First-principles data

Crystal, Symmetry, Theory, Remark, Formation enthalpy [eV/atom]
Pt2Mo2Ti3Ta, I4mm, OFR2, doubtful: it includes the strain energy of another functional's geometry, -0.6